Calculated properties

* Hf2Ti2Mn3Ir (Pmmm): PBEsol volume 14.5 Å³/atom